Crystal  Case  Theory  Remark  Zn 2p3/2 core ionization energy (relative to the vacuum level of the surface with no adsorbate, calibrated using one experimental peak) [eV]
clean surface of InGaZnO4 in the amorphous phase  surface Zn atom (bonded to 3 O, and to C of the adsorbate; 1.7 Å below the adsorbate-free surface's top heavy atom) beside reacted MgCp2 (split into C5H5Mg (on O and Zn) and C5H5 (on In)), adsorption density 0.86 nm⁻²  r2SCAN ΔSCF on r2SCAN+rVV10 geometries  its lab check passed, but had no case like this; one small patch, and a learned potential made the glass; its calibration, in a metal, may not carry over; other products may be lower  1027.51
hydroxylated wurtzite ZnO(0001) surface with 5.6 OH per nm² in bridge sites  surface Zn atom (bonded to 3 O, and to O of the adsorbate; 1.3 Å below the adsorbate-free surface's top heavy atom) beside reacted acetic acid (split into C2H3O2 (on Zn) and H (on O)), adsorption density 0.92 nm⁻²  r2SCAN ΔSCF on r2SCAN+rVV10 geometries  the slab has an unscreened polarization field; the slab's own field lowers the top's lines by roughly 0.2 eV against the substrate's; its calibration, in a metal, may not carry over; other products may be lower  1024.19